Crystal, Space group, Case, Method, Remark, Result
intermetallic Pt2CuZn, "Cmmm, No. 65", -, HSE12s, without LO-TO splitting, highest zone-center phonon frequency 225 cm⁻¹
intermetallic CoIr7, "Fm-3m, No. 225", -, LDA, doubtful, volume 13.5 Å³ per atom
Sr2SnI6, C2/m, +3% biaxial strain in the (001) plane, SCAN+rVV10, -, calculated band gap 2.46 eV
intermetallic NbVAu2, "P4/mmm, No. 123", -, optPBE-vdW, -, elastic Debye temperature 260.3 K
scandium tantalum niobium oxide (Sc2TaNbO8), "C2, No. 5", -, r2SCAN+D3(BJ)-ATM, doubtful: it includes the strain energy of another functional's geometry, formation energy -3.41 eV per atom
BaSrB2O5, "P1, No. 1", -, r2SCAN, -, calculated band gap 4.77 eV
Y2SSe2, Immm, -, PBEsol, -, lowest optical phonon at the zone centre (negative if imaginary) 92.40 cm⁻¹; mean electronic relative permittivity 7.414; long-wavelength refractive index (mean over directions) 2.723
In2GaAs3, P3m1, -, HSE06, -, calculated smallest direct gap 0.365 eV
Nb3Si5As, "C2, No. 5", -, PBEsol, -, elastic Debye temperature 640.5 K
chromium indium gallium oxide (Cr2InGaO8), "Imm2, No. 44", -, PBEsol, -, net magnetic moment 0.17 μB per atom
Ca8SnGeP2, I4/mmm, at 3 GPa, PBEsol, -, lowest optical phonon at the zone centre (negative if imaginary) 85.27 cm⁻¹
Pb2SeBr2, "R-3m, No. 166", -, GLLB-SC, -, calculated band gap 2.60 eV